SevenNet-0+D3(BJ) (machine-learned potential) gives a substitutional In impurity at the Mo site (In_Mo) in 2H-molybdenum diselenide (1/8 substitution) a substitution energy of 2.80 eV. GGA-PBE gives a substitutional Pb impurity at the Zr site (Pb_Zr) in SnZrTe [P4/nmm, #129] (1/8 substitution) a substitution energy of 2.21 eV. GGA-PBE gives Pb substituting for In (next to 4 Sb) in In4BAs2Sb3 [Cm] (1 in 12) (remark: doubtful: it includes the strain energy of another functional's geometry) a substitution energy of 0.81 eV. TPSS gives Nb substituting for Ti in TiAl2 [I41/amd] (1 in 8) (remark: doubtful: it includes the strain energy of another functional's geometry) a substitution energy of 0.26 eV. GGA-PBEsol predicts that B substituting for Zn (site 2 of 3) in Cd2Zn3S5 [Cm] (1 in 9) has a substitution energy of 3.20 eV. r2SCAN+rVV10 gives a substitutional Si impurity at the Sn site (Si_Sn) (site 2 of 2) in Sn3HfO8 [C222, #21] (1/12 substitution) (remark: doubtful: it includes the strain energy of another functional's geometry) a substitution energy of -1.71 eV. GGA-PBEsol gives a substitutional Te impurity at the I site (Te_I) (2-fold site) in Ag2TlI3 [Cmcm, #63] (1/12 substitution) a substitution energy of 1.62 eV. SevenNet-l3i5 (machine-learned potential) predicts that a substitutional Ti impurity at the Nb site (Ti_Nb) in Heusler AlRu2Nb (1/8 substitution) has a substitution energy of -0.72 eV. LDA predicts that a substitutional N impurity at the C site (N_C) in rocksalt vanadium carbide (1/16 substitution) has a substitution energy of -1.87 eV. r²SCAN predicts that a substitutional S impurity at the P site (S_P) (site 1 of 2) in Al6P5N [P31m, #157] (1/15 substitution) (remark: doubtful) has a substitution energy of 0.14 eV. GGA-PBE predicts that a substitutional Ru impurity at the Co site (Ru_Co) in CoMnBe2 [Fm-3m, #225] (1/8 substitution) (remark: doubtful: it includes the strain energy of another functional's geometry) has a substitution energy of 0.30 eV. MACE-MPA-0 (machine-learned potential) predicts that I substituting for S in Bi3Te2S [P-3m1] (1 in 6) (remark: doubtful: it includes the strain energy of another functional's geometry) has a substitution energy of -0.49 eV. GGA-PBEsol predicts that a substitutional Nb impurity at the Zr site (Nb_Zr) in TiZrN2 [P3m1, #156] (1/9 substitution) has a substitution energy of 1.00 eV. PET-OMat-S (machine-learned potential) gives a substitutional Sc impurity at the Zr site (Sc_Zr) in Os2Zr [P6_3/mmc, #194] (1/12 substitution) a substitution energy of 0.02 eV. r²SCAN predicts that a substitutional Br impurity at the Te site (Br_Te) (site 2 of 2) in Cd6SSe3Te2 [P3m1, #156] (1/6 substitution) (remark: doubtful) has a substitution energy of 0.28 eV. SevenNet-0 (machine-learned potential) gives a substitutional In impurity at the Ti site (In_Ti) in RuTiO4 [Cmmm, #65] (1/4 substitution) a substitution energy of 4.95 eV. GGA-PBEsol predicts that Au substituting for Zn (site 1 of 5) in Zn5SeTe4 [R3m] (1 in 20) has a substitution energy of 1.24 eV. GGA-PBEsol gives a substitutional Au impurity at the Ir site (Au_Ir) in Al2CuIr [P6_3mc, #186] (1/8 substitution) a substitution energy of 0.56 eV. r²SCAN gives a substitutional Sb impurity at the Sn site (Sb_Sn) (site 3 of 4) in SnSi2 [Cm, #8] (1/12 substitution) a substitution energy of 0.43 eV. GGA-PBE gives a substitutional Sn impurity at the Nb site (Sn_Nb) (site 2 of 2) in Nb3TaN4 [P-6m2, #187] (1/12 substitution) a substitution energy of 5.18 eV. r²SCAN gives a substitutional Zn impurity at the Al site (Zn_Al) (12-fold site) in Al2Ti3Y3C2 [Cmm2, #35] (1/6 substitution) a substitution energy of 0.54 eV. r²SCAN gives a substitutional Mg impurity at the Cu site (Mg_Cu) in CuCaP [P6_3/mmc, #194] (1/8 substitution) a substitution energy of 1.14 eV. GGA-PBEsol predicts that a substitutional Li impurity at the Zn site (Li_Zn) (site 3 of 3) in Zn3Mg2O5 [Cm, #8] (1/9 substitution) (remark: doubtful: it relaxed to a cell whose proportions differ from the given one's by over 8%) has a substitution energy of 0.73 eV. MS2 gives a substitutional Si impurity at the P site (Si_P) (site 4 of 5) in In6P5As [P1, #1] (1/10 substitution) (remark: doubtful: it includes the strain energy of another functional's geometry) a substitution energy of 1.84 eV.